gas-phase reaction MoOF4 + cyclo[NHSiH2NHSiH2] → Mo(cyclo[NSiH2NHSiH2])(OH)F4, second reactant: a molecular model of a silazane ring of two Si; surface modeled: silicon nitride / PW6B95-D3(BJ)//ωB97X-D3(BJ) (remark: not checked against measurements; a structure keeps a stray imaginary mode) / activation enthalpy ΔH‡ at 298 K for the singlet pathway from isolated reactants: 132.2 kJ/mol
gas-phase reaction of RhCl(CO) with CH4 giving the oxidative-addition product RhH(CH3)Cl(CO) / r2SCAN-D4//ωB97X-D3(BJ) (remark: the same calculation in ωB97M-V missed its lab check on activation energies) / activation enthalpy ΔH‡ at 298 K for the singlet pathway from isolated reactants: -26.7 kJ/mol